Simulation summary

Compound	Case	Functional	Remark	Isotropic HFCC of ⁸⁹Y [MHz]	Anisotropic ⁸⁹Y hyperfine parameter b (A∥ = a + 2b) [MHz]
bixbyite yttrium oxide	substitutional Cu impurity at the Y site, charge 0, spin 1, on the Y site with 6 O at a mean 2.28 Å, about S6 symmetry, nucleus: Y with 6 O at 2.24 to 2.33 Å, 3.97 Å from the atom with the most spin, mean of 6 alike	PBEsol on HSE06 geometries	hardly checked against measurements for such a metal; the isotropic part lacks core polarization	-1.67	-0.49